First-principles data

According to HSE06-D3(BJ)//r²SCAN+rVV10, the etch step (*NH)2(*O)Si(OH) + HCl(g) → (*NH)(*O)SiCl(OH) + *NH2 (HCl breaking the Si-N back bond) on amorphous Si$_2$N$_2$O with NH$_2$, OH and NH surface densities of 1.7, 3.4 and 3.4 nm⁻², respectively (at the Si that starts bonded to O at 1.62, O at 1.66, N at 1.70 and N at 1.73 Å, whose 1.73 Å bond breaks, 1.18 nm² cell) (remark: not checked against measurements; a proton is already shared or passed in the adsorbed state; one patch of a glass that a learned potential made; one site of one small amorphous model; the surface is metastable, as it has a lower form) has an adsorption energy before reaction (negative if bound) of -0.84 eV.

According to r²SCAN-D4//ωB97X-D3(BJ), the gas-phase ion-pair formation e⁻ + ZrF(NMe2) → Zr(NMe2)⁺ (rearranged) + F⁻ + e⁻ (remark: not checked against measurements; a ground state's spin is unsure) has a thermochemical threshold energy at 0 K of 9.12 eV.

According to scalar-relativistic Hartree-Fock, an isolated system of one neutral bromine atom and one neutral antimony atom (lowest electronic state found, spin-unrestricted) (remark: unlike r2SCAN's) has a net number of unpaired spins (0.6 Å apart) of 2.

At the HSE06 on r²SCAN geometries level, a Zn atom (bonded to 4 O; 3.41 Å from the defect) at interstitial H (charge -1; as H on metal; nearest metals In at 1.8 Å, In at 1.9 Å, Zn at 2.9 Å, In at 3.0 Å and Zn at 3.4 Å) in amorphous In-Zn oxide (In:Zn = 2:1) (remark: such values missed their lab check; a learned potential made the glass; usually not the lowest form at this charge) shows a quadrupole coupling C_Q of ⁶⁷Zn of 17.4 MHz.